formula; symmetry; theory; absorptive part ε2 of the interband dielectric function averaged from 800 to 2500 nm
ScAg₂In; P6₃/mmc, #194; r²SCAN; 27
Ta₂WRh; P4/mmm, #123; r²SCAN; 38
BaIr₂As₂; C2/c, #15; r²SCAN; 22
Sr2Mg2In3; Cmcm; r²SCAN; 21
La₂AuSi; P2₁/m, #11; r²SCAN; 24
Co₂Ni₃Ir; Cmmm, #65; r²SCAN; 48
Ti₄AlC₂P; P6̄m2, #187; r²SCAN; 21
Sr₃As; R3̄m, #166; r2SCAN+rVV10; 11
Y3ZnS2; Immm; r²SCAN; 17
ZrNiSi; P2₁/m, #11; r²SCAN; 28
Ti₂CrRu; P4/mmm, #123; r²SCAN; 18
Y₂ZnBi₄; P4̄m2, #115; r2SCAN+rVV10; 21